Calculated properties

Within MACE-MPA-0 (machine-learned potential), In8PAs7 [I-42m] (+1.5% biaxial strain in the (110) plane) is found to have a strain energy per atom of 3.921 meV/atom and a ⟨σ_∥⟩ (tension positive) of 1.415 GPa.

orthorhombic Sr2PdO3 [No. 71] (+1% uniaxial strain along [001]) was studied in DFT (PBEsol), where its strain energy per atom equals 0.994 meV/atom and its uniaxial stress (+ tensile, − compressive) equals 2.262 GPa.

Within DFT (PBEsol), monoclinic scandium aluminate [No. 8] (-0.75% biaxial strain in the (100) plane) is found to have a strain energy per atom of 0.898 meV/atom and a ⟨σ_∥⟩ (tension positive) of -1.512 GPa.

Within PET-OMat-S (machine-learned potential), Pb2HfTiO6 [P4mm] (-1% biaxial strain in the (001) plane) is found to have a strain energy per atom of 1.523 meV/atom and a ⟨σ_∥⟩ (tension positive) of -1.636 GPa.

Within r2SCAN meta-GGA, a 2D sheet of molybdenum ditelluride (+0.5% biaxial strain in its plane) is found to have a strain energy per atom of 0.440 meV/atom and a mean normal membrane stress (tension positive) of 0.539 N/m.

rhombohedral Hf3Zr2N5 [No. 166] (-1.5% biaxial strain in the (0001) plane) was studied in MACE-MPA-0 (machine-learned potential), where its strain energy per atom equals 7.186 meV/atom and its ⟨σ_∥⟩ (tension positive) equals -6.575 GPa.

Within SevenNet-l3i5 (machine-learned potential), monoclinic HfSi3O8 [No. 12] (+0.75% shear strain between [010] and [100]) is found to have a strain energy per atom of 0.263 meV/atom and a shear stress component of 1.238 GPa.

monoclinic CsReN2F2 [No. 15] (+2% uniaxial strain along [100], other dimensions held) was studied in DFT (PBEsol), where its strain energy per atom equals 0.869 meV/atom and its uniaxial stress (+ tensile, − compressive) equals 1.065 GPa.

Within PET-OMat-S (machine-learned potential), trigonal zinc silicon nitride [No. 156] (+2.4% biaxial strain in the (0001) plane, other dimensions held) is found to have a strain energy per atom of 14.71 meV/atom and a ⟨σ_∥⟩ (tension positive) of 8.716 GPa.

Within Stillinger-Weber (force field), a 2D sheet of WMoS2Se2 (+0.8% uniaxial strain along a shortest lattice vector) is found to have a strain energy per atom of 0.653 meV/atom and a σ_2D (uniaxial, tensile positive) of 0.874 N/m.

trigonal Zr10Al6O [No. 162] (-3.6% biaxial strain in the (11-20) plane, other dimensions held) was studied in DFT (PBE) (remark: doubtful), where its strain energy per atom equals 41.76 meV/atom.

Within GFN1-xTB (tight binding), SnSiGe2 [R3m] (+2% biaxial strain in the (10-10) plane, other dimensions held) is found to have a strain energy per atom of 9.285 meV/atom and a ⟨σ_∥⟩ (tension positive) of 2.760 GPa.

orthorhombic PtNiGe2 [No. 26] (+1.2% uniaxial strain along [010]) was studied in PET-OMat-S (machine-learned potential), where its strain energy per atom equals 0.761 meV/atom and its uniaxial stress (+ tensile, − compressive) equals 1.287 GPa.

Within revPBE+D3(BJ), stannite copper zinc tin sulfide (+1.6% uniaxial strain along [001]) is found to have a strain energy per atom of 0.753 meV/atom and a uniaxial stress (+ tensile, − compressive) of 0.788 GPa.

tetragonal potassium hexachlorostannate(IV) [No. 128] (-3% uniaxial strain along [001]) was studied in r2SCAN meta-GGA, where its strain energy per atom equals 1.249 meV/atom and its uniaxial stress (+ tensile, − compressive) equals -0.402 GPa.

orthorhombic CoPt3Ni2Cu6 [No. 25] (+2.4% biaxial strain in the (100) plane) was studied in DFT (PBEsol) (remark: doubtful), where its strain energy per atom equals 13.58 meV/atom.

δ-tungsten mononitride [No. 187] (+3.6% uniaxial strain along [1-100]) was studied in DFT (PBEsol) (remark: doubtful), where its strain energy per atom equals 21.40 meV/atom.

Within DFT (PBE), Cs2PtCl6 [Fm-3m] (+1.5% uniaxial strain along [001]) is found to have a strain energy per atom of 0.250 meV/atom and a uniaxial stress (+ tensile, − compressive) of 0.163 GPa.

Within PET-OMat-S (machine-learned potential), trigonal Zn2SSe [No. 156] (+1% biaxial strain in the (11-20) plane) is found to have a strain energy per atom of 1.531 meV/atom and a ⟨σ_∥⟩ (tension positive) of 1.135 GPa.

Within PET-OMAD-S (machine-learned potential), cubic palladium diselenide [No. 205] (-1.6% uniaxial strain along [110]) is found to have a strain energy per atom of 0.808 meV/atom and a uniaxial stress (+ tensile, − compressive) of -0.891 GPa.

Within CHGNet 0.3.0+D3(BJ) (machine-learned potential), tetragonal Ba2TiSnO6 [No. 123] (+1% biaxial strain in the (001) plane) is found to have a strain energy per atom of 2.339 meV/atom and a ⟨σ_∥⟩ (tension positive) of 2.696 GPa.

A 2D sheet of zirconium diselenide (-2.4% uniaxial strain along a shortest lattice vector) was studied in DFT (PBEsol), where its strain energy per atom equals 5.129 meV/atom and its σ_2D (uniaxial, tensile positive) equals -1.693 N/m.

Within DFT (PBEsol), InAlSb2 [Cm] (-2% uniaxial strain along [001]) is found to have a strain energy per atom of 2.168 meV/atom and a uniaxial stress (+ tensile, − compressive) of -1.068 GPa.

tetragonal Pt2Cu3Al5 [No. 123] (+1.5% biaxial strain in the (001) plane, other dimensions held) was studied in PET-OMat-S (machine-learned potential), where its strain energy per atom equals 5.038 meV/atom and its ⟨σ_∥⟩ (tension positive) equals 3.722 GPa.

3C-gallium(III) phosphide (+1.6% biaxial strain in the (001) plane) was studied in MACE-MPA-0 (machine-learned potential), where its strain energy per atom equals 3.963 meV/atom and its ⟨σ_∥⟩ (tension positive) equals 1.890 GPa.

Within PET-OMAD-S (machine-learned potential), monoclinic magnesium germanium nitride [No. 14] (+2% biaxial strain in the (010) plane, other dimensions held) is found to have a strain energy per atom of 9.030 meV/atom and a ⟨σ_∥⟩ (tension positive) of 5.654 GPa.

Within DFT (PBEsol), a 2D sheet of Sn4S3Se (+1.5% biaxial strain in its plane) is found to have a strain energy per atom of 3.113 meV/atom and a mean normal membrane stress (tension positive) of 1.539 N/m.

Within DFT (PBEsol), orthorhombic Ti4Si3Ge [No. 47] (-2% biaxial strain in the (010) plane) (remark: doubtful) is found to have a strain energy per atom of 9.410 meV/atom.

monoclinic CaTiCl5 [No. 15] (-0.75% uniaxial strain along [001]) was studied in PET-OMat-S (machine-learned potential), where its strain energy per atom equals 0.240 meV/atom and its uniaxial stress (+ tensile, − compressive) equals -0.401 GPa.

Within r2SCAN meta-GGA, trigonal WMo3N4 [No. 164] (-2.25% uniaxial strain along [0001], other dimensions held) (remark: doubtful) is found to have a strain energy per atom of 13.41 meV/atom.

monoclinic Na2CoRuO4 [No. 12] (+2.4% biaxial strain in the (100) plane) was studied in PET-OMat-S (machine-learned potential), where its strain energy per atom equals 7.461 meV/atom and its ⟨σ_∥⟩ (tension positive) equals 4.424 GPa.

Within PET-OMat-S (machine-learned potential), monoclinic Sn3GeSi2N8 [No. 6] (-1.5% uniaxial strain along [010]) is found to have a strain energy per atom of 2.789 meV/atom and a uniaxial stress (+ tensile, − compressive) of -4.470 GPa.